Computed values

r2SCAN+D3(BJ)-ATM gives the Rh2ZnGe (110) surface in Fm-3m, cubic (6.3 Å thick) a mean density of states in a window of roughly ±0.2 eV centred on EF of 0.518 states/eV per atom. r2SCAN gives a substitutional Sb impurity at the Mo site (site 1 of 2) in BaMo6Te6 in P-6, hexagonal (substituted fraction x = 1/12) a cell length a of 9.720 Å, a cell parameter along the c axis of 4.598 Å, an average bond length at the dopant site (10 nearest neighbors) of 2.901 Å and a change in cell volume per atom of 1.344 %.